K2Au2GeSe4 [No. 70] by MACE-MPA-0+D3(BJ) (machine-learned potential) => formation energy -0.62 eV per atom
B2 CsCl, (110) facet, t_film = 5.6 Å by RPBE => electron affinity 0.92 eV
Ru-Al compound RuAl2 [No. 139], neutral Ru_Al, -0.5% biaxial (001) strain, 27-atom supercell, Ru-rich conditions by r2SCAN (remark: doubtful: it includes the strain energy of another functional's geometry) => formation energy 0.66 eV
Bi2Te2Se [R-3m], sheet, 1 layer by HSE06 => ionization energy 5.75 eV
BiSbSe3 [No. 160], 2D form, layer count 2 by HSE06 => calculated band gap 0.69 eV
ZrSeTe [No. 164], 2D form, 1L by LDA => formation energy -1.10 eV per atom
MgSb2 [P21/m] by PET-OMat-S (machine-learned potential) => lowest optical phonon at the zone centre (negative if imaginary) 44.99 cm⁻¹
WB [C2/c], neutral B vacancy, 32-atom cell, B-rich by LDA => formation energy 0.53 eV